Compound; Space group; Case; Theory; Result
TaNb₂MoS₈; Pmm2; +1% strain applied along the [100] axis; r²SCAN+D3(BJ); "maximum first-shell S–neighbour separation r_max 2.475 Å; average transverse strain -0.185 %"
S; Pnnm; at 1.5 GPa; r²SCAN+D3(BJ); "maximum first-shell S–neighbour separation r_max 2.049 Å; ΔV/V0 -9.179 %"
TaWS₅; C2/c; at 1.5 GPa; DFT-r2SCAN; "maximum first-shell S–neighbour separation r_max 2.955 Å; ΔV/V0 -1.562 %"
LiS₈; Cm; at 3 GPa; DFT-r2SCAN; "maximum first-shell S–neighbour separation r_max 1.896 Å; ΔV/V0 -10.62 %"